According to PBEsol ΔSCF on r²SCAN+rVV10 geometries, a surface Hf atom (bonded to 4 O, and to C of the adsorbate; 0.8 Å below the adsorbate-free surface's top heavy atom) beside reacted AlEt3 (split into C4H10Al (on Hf and O) and C2H5 (on Hf)) on bare monoclinic-phase HfO2 (001) substrate (surface coverage 0.95 nm⁻²) (remark: its lab check passed, but had no case like this; the surface is metastable, as it has a lower form; other products may be lower; less sure for a transition metal in a compound) has a Hf 4f7/2 binding energy shift relative to the substrate peak of -0.27 eV.